Calculated properties

Crystal; Space group; Functional; Result
Nb₅Ge₃; I4/mcm, #140; r2SCAN; formation energy from the elements -0.5 eV/atom
Ge₂MoO₅; P2₁/c, #14; r²SCAN+rVV10; net spin moment 0.0 μ_B/atom
CsBr₃ (caesium tribromide); Pnma, #62; r2SCAN; "theoretical density 3.83 g/cm³; energy relative to the most stable decomposition products -21 meV/atom; cohesive energy (E_coh) 2.27 eV/atom"
MnNiSb₂O₆; C2/c, #15; r²SCAN+U; "phonon mean free path at 50% cumulative lattice thermal conductivity at 300 K (BTE, r2SCAN+U) 35.5 nm; four-phonon contribution to the total scattering rate of heat-carrying phonons at 300 K (BTE, r2SCAN+U) 3.8 %"